formula  case  method  remark  result
thermal ALD of iridium on Ir(111) with Ir(N,N'-dimethylacetamidinate)(CO)<sub>2</sub> followed by O<sub>2</sub>  doses: 10 Pa for 2 s then 100 Pa for 10 s, with 5 s purges, Me-amd: N,N'-dimethylacetamidinate  a mean-field microkinetic model on r2SCAN+rVV10//rev-vdW-DF2 (worse than guessing on published processes)  this model missed its lab check; the model has no sink for the precursor's carbon, so any that stays limits growth; unlimited, CVD-like growth from an endless supply of gas, with solid C favoured  net Ir atom uptake per ALD cycle at 400 °C 37 atoms/nm²
thermal IrSi ALD on IrSi(011) (Si termination, b < a < c) with IrCl3 as the precursor and SiCl4 followed by H2 as co-reactants  doses: 10 Pa for 2 s then 100 Pa for 10 s then 100 Pa for 10 s, with 5 s purges  a mean-field microkinetic model on optB88-vdW//rev-vdW-DF2 (worse than guessing on published processes)  this model missed its lab check; growth from the precursor alone may be false; some by-products' volatility is assumed; saturation is unsure, as dense layers rebuild the surface; self-limited growth, off the film's composition  net Ir atom uptake per ALD cycle at 100 °C 2.3 atoms/nm²; net Si atom uptake per ALD cycle at 100 °C 0.00 atoms/nm²; net Ir atom uptake per ALD cycle at 200 °C 2.5 atoms/nm²; net Si atom uptake per ALD cycle at 200 °C 0.00 atoms/nm²